Task: estimate the PET-OMat-S (machine-learned potential) result for Sr2CoIrIn4 (Amm2).
Answer: heat of formation -0.28 eV/atom

Q: What does DFT-LDA give for Sr3Al2P4 (#15) (remark: doubtful: it includes the strain energy of another functional's geometry)?
A: The heat of formation is -1.04 eV/atom.